Simulation summary

r2SCAN run on tetragonal zircon BiVO4 in I4_1/amd, -0.8% uniaxial deformation along [100] finished: calculated Eg (direct) = 2.833 eV